DFT results

Calculations on initially bare Si(111)-(2×2) adatom–rest-atom surface after adsorption of 3.9 HCl per nm² (cell area 1.53 nm²) with r2SCAN+rVV10 (remark: a rebuilt layer, which a real surface needn't reach) yield an avg. Bader partial charge prior to modification, surface Si binding 1 added Cl of 0.03 e, a final-state mean Bader charge of surface silicon bonded to 1 added Cl of 0.63 e, a mean Si–Si back-bond length before modification, for back bonds that stay intact, surface Si bonded to 1 of the added Cl of 2.383 angstrom and a final mean length of surviving Si–Si back bonds at surface Si coordinated by 1 added Cl of 2.350 angstrom.